DFT results

| Formula | Symmetry | System | Theory | Remark | Result |
|---|---|---|---|---|---|
| GeSiO₄ | Cmmm, #65 | Fe substitutional on Ge (Fe_{Ge}), sublattice concentration 1/4 | DFT-PBE | - | unit-cell parameter a 6.104 Å; b 6.173 Å; lattice constant c 2.801 Å; average nearest-neighbor distance at the 6-coordinate dopant site 1.886 Å; relative variation of the volume per atom -0.778 % |
| Ta₂CuAl | Pmmm, #47 | (110) face, t_film = 9.3 Å | DFT (LDA) | doubtful: it includes the strain energy of another functional's geometry | specific surface energy 2.4 J m-2 |
| ZrNbCN | R3m | B substituting for C, 25% B | DFT (LDA) | - | electronic DOS in a window of about ±0.4 eV centered on the Fermi energy 0.333 states/eV per atom |
| ZnZrO₃ | R3c, #161 | (112̄0) face, t_film = 5.3 Å | DFT-PBEsol | - | average nearest-neighbor distance 1.948 Å; slab thickness between the outermost nuclei 4.599 Å; shortest interatomic contact 1.838 Å |
| Li₈SeS₃O₁₆ | P1, #1 | - | SevenNet-0 (machine-learned potential) | - | polycrystalline shear wave velocity 2.684 km/s; Debye temperature from elastic wave velocities 383.1 K |
| hexagonal diamond Si | - | (0001) face, hydrogen-terminated film, 19.1 Å thick | DFT-PBE | - | ionization potential (IP) 4.5 eV |
| NiAs-type PtBi | - | - | DFT-PBEsol | doubtful | electronic DOS in a window of about ±0.2 eV centered on the Fermi energy 0.476 states/eV per atom |
| WCuAl₄ | Cmme, #67 | - | PET-MAD-S 1.6 (machine-learned potential) | - | formation energy per atom 0.0 eV/atom |
| CoPdGe₂ | P2₁, #4 | - | MACE-MPA-0 (machine-learned potential) | - | minimum optical phonon frequency ω_min at the Γ point (imaginary modes negative) 70.54 cm-1 |
| HfAl₃ | Fmmm, #69 | - | PW91 | - | electronic DOS in a window of about ±0.4 eV centered on the Fermi energy 0.298 states/eV per atom |
| Hf4Se3S5 | Cm | sheet, 1 layer | HSE06@PBE | - | electron affinity 4.7 eV |
| MoCo₃ | Pm3̄m, #221 | (111) face, t_film = 6.1 Å | DFT-PBEsol | - | net magnetization 0.4 μ_B/atom |
| Hg1 K4 P2 | R3̄m | Rb at the K position (10-fold site), site fraction 1/16 | DFT-PBEsol | - | substitution energy 0.1 eV |
| Al₅PAs₄ | R3m, #160 | (112̄0) face, t_film = 8.0 Å | DFT-PBE | - | average nearest-neighbor distance 2.425 Å; slab thickness between the outermost nuclei 6.601 Å; shortest interatomic contact 2.335 Å |
| Be₅Hf | P6/mmm, #191 | - | DFT-r2SCAN | - | B0 134 GPa |
| BaSrHf₂O₆ | Cmmm, #65 | - | SCAN | doubtful: it includes the strain energy of another functional's geometry | formation energy per atom -3.7 eV/atom |